LAK ΔSCF on r2SCAN geometries run on a-InGaZnO4, O atom (neighbours Ga at 1.85 Å (which has 4 O), Zn at 2.05 Å (4 O), In at 2.20 Å (5 O), Zn at 2.26 Å (4 O); 2.93 Å from the defect) at an O vacancy holding one H (charge +1; as H on metal; the missing O was bonded to 2 Ga and 1 Zn; nearest metals Ga at 1.9 Å, Zn at 2.4 Å, Ga at 2.9 Å, Ga at 3.0 Å and In at 3.5 Å) (remark: not checked against measurements; a learned potential made the glass; without the cell's charged background, about 0.2 eV higher per unit of positive charge) finished: core-level O 1s binding-energy shift (relative to its element's mean in the defect-free film) = 0.51 eV